crystal & case & functional & remark & quadrupole coupling C_Q of ¹¹⁵In [MHz] \\
\hline
amorphous In-Ga-Zn-O (In:Ga:Zn = 2:1:2) & In atom (bonded to 6 O at 2.12 to 2.35 Å), defect-free, quenched sample 2 & LAK on r2SCAN geometries & such values missed their lab check, which had only other elements; a learned potential made the glass & 165 \\